{"formula": "Ta", "sg": "Im-3m", "case": "Ni diffusing interstitially", "xc": "RPBE on r²SCAN geometries", "remark": "not checked against measurements; activation energies built on it missed their lab check", "migration barrier (in all three dimensions) [eV]": 0.07}
{"formula": "a-In–Ga–Zn–O with cation ratio In:Ga:Zn = 1:1:4", "case": "O atom (bonded to 4 Zn; 3.14 Å from the defect) at an O vacancy holding one H (charge -1; as H on metal; the missing O was bonded to 4 Zn; nearest metals Zn at 1.5 Å, Zn at 1.7 Å, In at 2.1 Å, Zn at 2.7 Å and Zn at 3.3 Å)", "xc": "r²SCAN", "remark": "such values missed their lab check; a learned potential made the glass; it may ionize in a larger cell; metals trap two of the electrons, and in HSE06 such forms are almost never as stable as charge +1", "quadrupole coupling C_Q of ¹⁷O [MHz]": -2.33, "field-gradient asymmetry η": 0.65}
{"formula": "F on O's site in amorphous InGaZnO4 of low density (5.24 g/cm³)", "case": "mean over 3 sites with 1 In + 1 Zn around the defect's anion, Fermi level at the conduction band minimum, against ½F2 and ½O2", "xc": "HSE06", "remark": "a learned potential made the glass; not checked against measurements; some of its traps are shallow in r2SCAN, and may ionise in a larger cell", "formation energy (charge -1) [eV]": 0.05}
{"formula": "polar orthorhombic (Pca21) ZrO2 with Gd on 6.25% of the cation sites, Ge on 3.12% of the cation sites and compensating vacancies on 1.56% of the O sites", "case": "stress-free, one quasi-random Zr29Gd2GeO63 cell, single domain, axis 1 the long one and 3 along the polarization as counted from fluorite", "xc": "LDA", "remark": "not checked against measurements", "elastic constant C44 [GPa]": 66, "elastic constant C55 [GPa]": 62, "elastic constant C66 [GPa]": 106}
{"formula": "surface reaction MoO(OH)N(ads) → MoON(ads) + OH(ads) on Mo/N-terminated β-Mo₂N(001)", "xc": "optB88-vdW//rev-vdW-DF2", "remark": "this method puts whole depositions too far uphill", "reaction energy (each species adsorbed separately) [eV]": 0.69}
{"formula": "elementary step *MoOF₄ + *AlH₂ → *MoOF₃ + *AlH₂F on the Mo(110) surface", "xc": "RPBE//rev-vdW-DF2", "remark": "this method puts whole depositions too far uphill", "reaction energy (each species adsorbed separately) [eV]": -1.76}
{"formula": "gas-phase addition pathway from WO₂Cl₂ + HCHO to W(HCOO)(OH)Cl₂", "xc": "ωB97X-D3(BJ)", "transition-state entropy at 298 K and 1 bar (relative to the separated reactants, singlet path, step 2 of 2) [J/(mol K)]": -187.6, "zero-point contribution to the transition-state enthalpy (relative to the separated reactants, singlet path, step 2 of 2) [kJ/mol]": 3.1}
{"formula": "dehydrated amorphous SiO₂ with strained, exposed Si sites and 1.4 free OH/nm²", "case": "C atom (bonded to 3 H and Al; C-Al 1.94 Å) of intact adsorbed AlMe2(OiPr), coverage 0.69 per nm²", "xc": "r²SCAN ΔSCF on r²SCAN+rVV10 geometries", "remark": "not checked against measurements; one small patch, and a learned potential made the glass; the surface is metastable, as it has a lower form; at best metastable, as a reacted form is lower", "core-level C 1s binding-energy shift (relative to C bonded to 3 H and Al in gaseous AlMe2(OiPr)) [eV]": -0.74, "initial-state part of the C 1s shift (relative to C bonded to 3 H and Al in gaseous AlMe2(OiPr)) [eV]": 0.14, "final-state (screening) part of the C 1s shift (relative to C bonded to 3 H and Al in gaseous AlMe2(OiPr)) [eV]": -0.88}
{"formula": "NH₃_ads + F_ads → NH₂_ads + HF_ads over MnP-type RhSi(011) with Si termination (cell axes b < a < c)", "xc": "RPBE//rev-vdW-DF2", "remark": "not checked against measurements", "reaction energy (each species adsorbed separately) [eV]": 1.45}
{"formula": "zinc-blende InAs", "sg": "F-43m", "case": "Mo substitutional on In, in the growth that favours it most, with chemical potentials relative to the elements of -0.35 eV for Mo and -0.43 eV for In", "xc": "r²SCAN+rVV10 with HSE06 band edges", "remark": "the defect may not keep this charge in a larger cell; not checked against measurements", "formation energy with Fermi level at valence band top (charge +2) [eV]": 2.08}
{"formula": "aqueous [MoF(OH)3(H2O)2]⁻", "case": "octahedral, quartet", "xc": "ωB97M-V/SMD//B3LYP-D4 with no outer waters", "HOMO energy [eV]": -6.883, "LUMO energy (may be a diffuse state) [eV]": 0.698, "continuum solvation energy [kJ/mol]": -432.1, "dipole moment (about the center of mass) [D]": 12.94}
{"formula": "solid Ga(py)Cl2H", "case": "molecular crystal, space group P-1, 4 formula units per primitive cell", "xc": "rev-vdW-DF2", "remark": "this method missed its lab check on differences between like compounds; this functional's sublimation energies depend on the pseudopotentials", "static sublimation energy (no vibrations) [kJ/mol]": 107.9, "sublimation enthalpy at 298 K (estimated as the static energy minus 2RT) [kJ/mol]": 102.9, "energy to separate the crystal into unrelaxed molecules [kJ/mol]": 115.6, "energy change of a free molecule on relaxing from its shape in the crystal [kJ/mol]": -7.7}
{"formula": "gas-phase reaction [Mo(OH)4]2 → 2 Mo(OH)4", "xc": "a collision-limit estimate on CCSD(T)//PBE0-D3(BJ)", "remark": "not checked against measurements; a ground state's spin is unsure", "log10 of an upper bound on the high-pressure rate constant in s⁻¹ (200 °C)": -1.0, "log10 of an upper bound on the high-pressure rate constant in s⁻¹ (300 °C)": 2.8, "log10 of an upper bound on the high-pressure rate constant in s⁻¹ (400 °C)": 5.4}
{"formula": "AlN with 25% cation-site Sc doping in the layered-hexagonal (h-BN-type) phase, layers held planar", "case": "clamped to the wurtzite phase's (0001) plane at -3% biaxial strain, one quasi-random Al36Sc12N48 cell", "xc": "r²SCAN+rVV10", "effective coordination number of Al": 3.1, "mean bond length of Al [Å]": 1.771, "effective coordination number of Sc": 3.9, "mean bond length of Sc [Å]": 1.982, "effective coordination number of N": 3.1, "mean bond length of N [Å]": 1.803}
{"formula": "Li₂PdH₂", "sg": "I4/mmm", "case": "r2SCAN structure", "xc": "PBEsol", "product ρλ of resistivity and mean free path (constant mean free path, along a) [×10⁻¹⁶ Ω m²]": 23.5, "product ρλ of resistivity and mean free path (constant mean free path, along c) [×10⁻¹⁶ Ω m²]": 331, "product ρλ of resistivity and mean free path (constant mean free path, from the conductivity's mean over directions) [×10⁻¹⁶ Ω m²]": 34.0}
{"formula": "the reaction OSiO* → SiO* + O* on Al-terminated Al3Ti(110)", "xc": "optB88-vdW//rev-vdW-DF2", "remark": "not checked against measurements; the surface itself rearranges", "reaction energy (each species adsorbed separately) [eV]": -0.17}
{"formula": "tetragonal (P42/nmc) HfO2 with Gd on 12.5% of the cation sites, Ti on 6.25% of the cation sites and compensating vacancies on 3.12% of the O sites", "case": "stress-free, one quasi-random Hf26Gd4Ti2O62 cell", "xc": "HSE06", "remark": "not checked against measurements; the tetragonal cell is distorted, and is tetragonal only on average; nearer to cubic than to tetragonal", "mean optical permittivity": 4.41}
{"formula": "ZrAl", "sg": "Cmcm", "case": "native Al interstitial", "xc": "r²SCAN + transition-state theory with r²SCAN vibrations", "remark": "this method missed its lab check on diffusion in compounds", "log10 of the defect's own diffusion coefficient in cm²/s at 300 °C (along c)": -13.6}
{"formula": "HfO₂(-111) (monoclinic, hydroxylated, 2.3 terminal OH nm⁻² + 2.3 bridging OH nm⁻²)", "case": "surface Hf atom (bonded to 7 O; 1.9 Å below the adsorbate-free surface's top heavy atom) beside reacted ClF3 (split into ClF2 (on Hf) and F (on Hf)), coverage 0.76 per nm²", "xc": "r²SCAN on r²SCAN+rVV10 geometries", "remark": "other products may be lower", "Bader charge of Hf (ground state) [e]": 2.64, "Bader charge of Hf (with the core hole, counting its charge) [e]": 2.79}
{"formula": "reaction cyclo[C(CHCH₃)CCHCHCH]* → cyclo[C(CHCH₃)CCCHCH]* + H* on Si-terminated NiSi₂(111)", "xc": "optB88-vdW//rev-vdW-DF2", "remark": "the same calculation in rev-vdW-DF2 missed its lab check", "activation barrier from the adsorbed reactant [eV]": 1.44}
{"formula": "gas-phase electron-impact dissociative ionization e + CuHCl → CuCl⁺ + H + 2e", "xc": "CCSD(T)//ωB97X-D3(BJ)", "remark": "not checked against measurements", "thermochemical threshold energy at 0 K [eV]": 11.52}
{"formula": "MgIn₃", "sg": "Pm-3m", "case": "(001) top surface, current along [100], single crystal with fully diffuse surfaces", "xc": "r²SCAN + a Boltzmann size-effect model", "remark": "not checked against measurements; its bulk resistivity comes from a calculation that missed its lab check", "thin-film resistivity at 295 K (5 nm thick) [μΩ cm]": 16.4, "thin-film resistivity at 295 K (10 nm thick) [μΩ cm]": 12.4, "thin-film resistivity at 295 K (20 nm thick) [μΩ cm]": 10.2}
{"formula": "(2×1)-reconstructed Si(100) surface with one H per dimer atom, to which 0.8 HCl per nm² are then added", "case": "recoil ejection of SiH2 from the surface, kick along the outward normal to the group SiH2 as a whole, which has 2 Si-Si bonds to the surface and whose Si lies 1.78 Å below the highest atom, 1.18 nm² cell at 0 K, one trajectory after a recoil of 6.438 eV", "xc": "r²SCAN molecular dynamics", "rise of the SiH2 (at 8.47 fs) [Å]": 0.53, "rise of the SiH2 (at 18.21 fs) [Å]": 1.06, "rise of the SiH2 (at 29.14 fs) [Å]": 1.52, "rise of the SiH2 (at 47.27 fs) [Å]": 2.03, "rise of the SiH2 (at 87.03 fs) [Å]": 2.51, "rise of the SiH2 (at 157.49 fs) [Å]": 3.01}
{"formula": "H_i in a-In-Ga-Zn-O (In:Ga:Zn = 2:2:1)", "case": "mean over samples", "xc": "HSE06 + transition-state theory with r²SCAN prefactors", "remark": "a learned potential made the glass; the activation energy is too high, to judge by measurements", "log10 of the defect's diffusivity in cm²/s (charge +1, at 100 °C)": -18.4, "log10 of the defect's diffusivity in cm²/s (charge +1, at 200 °C)": -14.8, "log10 of the defect's diffusivity in cm²/s (charge +1, at 300 °C)": -12.4, "log10 of the defect's diffusivity in cm²/s (charge +1, at 400 °C)": -10.8}